compound	space group	system	functional	remark	result
Ni3CuAl2	P4/mmm	neutral Ni-on-Cu antisite, 24-atom cell	WC	doubtful: the average over energy may be far from the value at the Fermi level itself, and can even change the other way	DOS within ~0.4 eV of EF 0.578 states/eV per atom
FeSnPb2O6	No. 146	-	rVV10	-	DOS within ~0.4 eV of EF 0.362 states/eV per atom; spin polarization near the Fermi level -97.03 %; max. atomic spin moment ms 1.619 μB
Zr2V3Cr	No. 166	Ta_Zr, substitution level 1/8	PBEsol	-	DOS within ~0.4 eV of EF 1.376 states/eV per atom
τ-manganese aluminum	-	Sb_Mn, substitution level 1/16	PBEsol	-	DOS within ~0.4 eV of EF 0.590 states/eV per atom; spin polarization near the Fermi level -35.24 %; total spin magnetic moment of the cell 33.63 μB; max. atomic spin moment ms 2.473 μB
Ti3Ir4In	No. 123	-	r²SCAN	-	DOS within ~0.4 eV of EF 0.586 states/eV per atom
Ir3Si	No. 140	Ga_Ir (13-fold site), substitution level 1/24	vdW-DF-cx	-	DOS within ~0.4 eV of EF 0.559 states/eV per atom
RuRhZnSn	No. 216	Ag_Zn, substitution level 1/8	HSE06	-	DOS within ~0.4 eV of EF 0.267 states/eV per atom
LaNi9In2	No. 127	-	optPBE-vdW	-	DOS within ~0.4 eV of EF 1.276 states/eV per atom; spin polarization near the Fermi level -11.40 %; max. atomic spin moment ms 0.148 μB
TaNb2MoS8	No. 187	-	r2SCAN+D3(BJ)	doubtful: the run may have ended in a false, metastable or unconverged electronic or spin state	DOS within ~0.4 eV of EF 0.520 states/eV per atom; max. atomic spin moment ms 0.001 μB
A15 Ta3Au	-	Ti_Au, substitution level 1/8	r2SCAN+SOC	-	DOS within ~0.4 eV of EF 0.950 states/eV per atom
Cr23C6	No. 225	-	vdW-DF3-opt2	-	DOS within ~0.4 eV of EF 0.851 states/eV per atom
SrMgAl4	No. 164	Ag_Mg, substitution level 1/9	TM	doubtful	DOS within ~0.4 eV of EF 0.499 states/eV per atom